A cadmium substitutional in rhombohedral Bi (substitution level 1/32) was studied in PET-OMat-S (machine-learned potential), where its ΔE_sub equals 0.9 eV. Lutetium on the magnesium site in AlB2-type MgB2 (substitution level 1/24) was studied in MS-B86bl (remark: doubtful: it includes the strain energy of another functional's geometry), where its ΔE_sub equals -1.5 eV. Within SG4, sodium on the potassium site (next to 6 Bi and 8 K) in intermetallic K5AuBi2 in #166 (substitution level 1/20) is found to have a ΔE_sub of 0.3 eV. Silver on the magnesium site (4-fold site) in magnesium silicide Mg9Si5 in #176 (substitution level 1/18) was studied in PBEsol, where its ΔE_sub equals 0.3 eV. Within r²SCAN+SOC, arsenic on the antimony site in scandium palladium antimonide ScPd6Sb in #123 (substitution level 1/4) (remark: doubtful: it includes the strain energy of another functional's geometry) is found to have a ΔE_sub of 0.9 eV. Within SevenNet-l3i5 (machine-learned potential), Ca substituting for Na (next to 4 F and 2 H) in Na4HF3 in Pm-3m (1 in 16) is found to have a ΔE_sub of -1.0 eV. Within MACE-MPA-0 (machine-learned potential), O substituting for N in MgY2AlN in P4/mmm (1 in 8) is found to have a ΔE_sub of -3.0 eV. Within vdW-DF3-opt2, zinc on the tin site in rock-salt SnSe in #225 (substitution level 1/16) is found to have a ΔE_sub of 0.4 eV.